DFT results

At the ωB97X-D3(BJ) level, gaseous WClBr4⁺ (singlet, cation of: tetrabromochlorotungsten) shows a widest angle at tungsten between W–Br and W–Cl bonds of 180 degrees.